First-principles data

1. Li2CdSiSe4 in Pmn2_1: DFT-HSE06 optical absorption threshold at 10 per micron 3.973 eV, spectral reflectance at 589 nm 16.28 %, refractive index at 589 nm 2.353, imaginary part of the refractive index at 589 nm 0.000, refractive index at 193 nm 2.280, imaginary part of the refractive index at 193 nm 1.405
2. Li3AsO4 in P-43n, +1.5% equibiaxial strain in (001): DFT-HSE06 optical absorption threshold at 10 per micron 6.813 eV, spectral reflectance at 589 nm 5.882 %, refractive index at 589 nm 1.640, imaginary part of the refractive index at 589 nm 0.000, refractive index at 193 nm 1.958, imaginary part of the refractive index at 193 nm 0.008